HSE06 gives Nb4MoGa (space group #124) (in the unit cell of Hf4MoGa) a density of states within about 0.4 eV of the Fermi energy of 0.835 states/eV per atom.
r2SCAN gives W2AuSe4 (space group #227) a ΔEf of 0.07 eV/atom.
r2SCAN predicts that Cu2GeSe3 (copper germanium selenide) (space group #8) has a density of states within about 0.4 eV of the Fermi energy of 0.385 states/eV per atom, a Hill-averaged shear modulus GH of 17.63 GPa, a modulus of elasticity (Hill average) of 48.49 GPa, a Poisson's ratio (Hill) of 0.376, a polycrystalline longitudinal sound velocity of 3.996 km s⁻¹ and an isotropic aggregate VS of 1.783 km s⁻¹. Measurements on Cu2GeSe3 (Imm2) find a transverse speed of sound of 2.41 km/s (298 K, ultrasonic). Measurements on Cu2GeSe3 (high-temperature cubic, F-43m) find a longitudinal speed of sound of 4.02 km/s (polycrystal, ultrasonic).
vdW-DF3-opt2 predicts that MgPb2S2Se (space group #107) has a ΔEf of -0.85 eV/atom.
BEEF-vdW gives LiNbPt2 (space group #123) (+2% (001) biaxial strain) a density of states within about 0.2 eV of the Fermi energy of 0.660 states/eV per atom, a Fermi velocity averaged over the Fermi surface of 4.890 10⁵ m/s, a strain energy of 6.902 meV per atom and an average in-plane normal stress (+ tensile, − compressive) of 2.952 GPa.
LDA predicts that TiSnSSe3 (space group #8) (+2% (100) biaxial strain) has a density of states within about 0.2 eV of the Fermi energy of 0.366 states/eV per atom.
PBEsol predicts that ordered Sc0.4In0.4Al0.2N (space group #166) (ordered R-3m structure with 25% unlike-atom pairs) has a reciprocal of the direction-averaged inverse hole effective mass of 0.724 mₑ and an energy measured from that of the R-3m ordering with an unlike-pair fraction of 0% of 11.63 meV per atom.
rev-vdW-DF2 gives AlSe2 (space group #1) a ΔEf of -0.63 eV/atom.
r²SCAN+D3(BJ) gives C18H8N4Te2 (space group #12) (P = 1 GPa) a lattice parameter along the a axis of 10.69 Å, a cell parameter along the b axis of 18.75 Å, a unit-cell edge length c of 3.296 Å, a theoretical density of 2.705 g/cm^3 and a mean NN distance of 1.271 Å.
r2SCAN predicts that Ge7Si6C3 (space group #160) has a density of states within about 0.4 eV of the Fermi energy of 0.109 states/eV per atom.
MS-PBEl gives Nb2Fe3Co (space group #194) (P = 12 GPa) (remark: doubtful) a density of states within about 0.4 eV of the Fermi energy of 1.046 states/eV per atom, a spin polarization near the Fermi level of 7.74 % and a largest local magnetic moment (spin contribution) of 1.371 μB.
HSE06+D3(BJ) predicts that 1T-niobium(IV) selenide (space group #164) has a density of states within about 0.2 eV of the Fermi energy of 0.418 states/eV per atom, a Fermi velocity averaged over the Fermi surface of 6.533 10⁵ m/s, a Hill-averaged shear modulus GH of 48.49 GPa, a modulus of elasticity (Hill average) of 114.9 GPa, an elastic stiffness c11 of 175.3 GPa and an elastic stiffness c12 of 29.41 GPa.
HSE06 gives Ta2Cu3 (space group #139) a computed band gap of 0.00 eV.
AM05 predicts that Cs6AgAuSe2 (space group #187) has a ΔEf of -0.65 eV/atom.
PBEsol gives BaMgSn2O6 (space group R3) a computed direct gap Eg,dir of 2.049 eV.
HSE03 predicts that Sc4TeSe5 (space group C2) has a computed band gap of 1.45 eV.
MACE-MPA-0 (machine-learned potential) predicts that Y2PN2 (space group #139) has a lowest ω_opt(Γ) (< 0 if imaginary) of 94.44 1/cm.
HSE06 gives ordered Cd0.6Mg0.4S0.6Te0.4 (space group #119) a computed band gap of 1.87 eV.
PBEsol gives Sn5Ge3O8 (space group I4mm) a ΔEf of -1.28 eV/atom.
HSE06 predicts that PdRuSi2 (space group #99) has a computed band gap of 0.00 eV.
PBEsol predicts that TiAu6Zn (space group #123) has a cell volume per atom of 16.6 Å³/atom.
r2SCAN predicts that ScCo2Ga4 (space group #166) has a K0 of 130 GPa.
r2SCAN predicts that Ba2NbIrO6 (space group #225) has a lowest ω_opt(Γ) (< 0 if imaginary) of 122.0 1/cm.
r2SCAN gives PdPt2NiGe2 (space group #156) (P = 1.5 GPa) a density of states within about 0.2 eV of the Fermi energy of 0.361 states/eV per atom.